Compound, Case, Method, Remark, Apparent activation energy relative to the separated reactants [eV], Activation energy Ea referenced to the adsorbed state [eV], ΔE_rxn (separated reactants → adsorbed products) [eV], Reaction energy from the separated reactants to the separated products [eV]
amorphous SiO2 with 4.1 OH per nm², "reaction O-H* + MoO2Cl2 → O-MoO2Cl* + HCl at a full inhibitor layer of trimethoxy(phenyl)silane (bound by SiPh(OMe)3 + H* → SiC8H11O2* + CH4O; 2.1 per nm²), 1.45 nm² cell", ωB97M-V//r2SCAN+rVV10, not checked against measurements; one patch of a glass that a learned potential made; the slab has a lower form, -0.23, 0.57, -0.57, -0.29